## Zn2ZrO4 (Pc)
r2SCAN results
density: 5.87 g/cc
ΔE vs. competing phases: 33 meV/atom

## cubic Mg$_3$Co$_2$ intermetallic (P4$_1$32, no. 213)
revTPSS results
formation energy from the elements: 0.1 eV atom⁻¹

## hexagonal tungsten molybdenum nitride (WMo$_3$N$_6$) (P6$_3$22, no. 182)
r2SCAN results
net magnetization: 0.0 Bohr magnetons per atom

## hexagonal CaAlSi$_4$N$_7$ (P6$_3$mc, no. 186)
r2SCAN results
average volume per atom: 10 Å^3/atom

## trigonal cobalt hydride (Co$_3$H$_2$) (P$\bar{3}$1c, no. 163)
r2SCAN results
density: 8.29 g/cc
ΔE vs. competing phases: 78 meV/atom
energy of cohesion: 3.69 eV atom⁻¹
density of states at the Fermi energy: 0.48 per eV per atom

## orthorhombic YNiO$_3$
r2SCAN results
density: 6.19 g/cc
ΔE vs. competing phases: -50 meV/atom
energy of cohesion: 5.98 eV atom⁻¹
density of states at the Fermi energy: 0.11 per eV per atom

## orthorhombic SrFeO(BO$_3$) (Pnma, no. 62)
r²SCAN+U results
formation energy from the elements: -2.6 eV atom⁻¹

## trigonal Ca$_2$SBr$_2$ (P$\bar{3}$m1, no. 164)
the RPA on formation and cohesion (on r²SCAN's orbitals) results
E$_{coh}$ (RPA): 4.00 eV atom⁻¹
compound formation energy from RPA total energies: -2.36 eV atom⁻¹

## rhombohedral Sb$_2$Se$_2$S (R$\bar{3}$m, no. 166)
r²SCAN+D4 results
bulk modulus: 33 GPa

## orthorhombic yttrium copper iron oxide (Y$_2$CuFeO$_5$) (Pnma, no. 62)
r²SCAN+U results
E(lowest collinear) − E(spin spiral): 4.1 meV per magnetic atom
pitch length of the magnetic spiral: 14 angstrom
angle away from parallel or antiparallel alignment for the spiral's nearest rotating spins: 86 degrees
twist rate of the spin spiral: 266 ° per nm

## Dy2MgS4 (Pbam)
r2SCAN results
elastic shear modulus: 38 GPa
tensile modulus: 98 GPa

## Sc2Si2N4Se (Amm2)
r²SCAN+rVV10 results
net magnetization: 0.0 Bohr magnetons per atom

## WMoS8 (P1)
r²SCAN+D4 results
bulk modulus: 26 GPa

## rhombohedral copper iron fluoride (CuFeF$_6$) (R32, no. 155), (10$\bar{1}$4) slab
r²SCAN+U results
remark: may be polar
E$_{surf}$: 0.8 J/m²

## cubic ScTaMn$_4$ intermetallic (F$\bar{4}$3m, no. 216)
LDA results
elastic shear modulus: 65 GPa
tensile modulus: 178 GPa

## AgZrNS (Pmn21)
r²SCANh results
theoretical bandgap energy: 2.4 eV